[Fe(C2H6O2)(H2O)4]3+ in water (octahedral, sextet, ligand bound by 2 alcohol OH, protonated at coordinated alcohol O ×2; ligand, in any protonation state: ethylene glycol) was studied in B3LYP-D4/C-PCM with no outer waters, where its shortest bond length from Fe to the ligand's alcohol OH equals 2.035 Å, its longest bond length from Fe to the ligand's alcohol OH equals 2.073 Å, its shortest bond length from Fe to water equals 2.013 Å and its longest bond length from Fe to water equals 2.048 Å.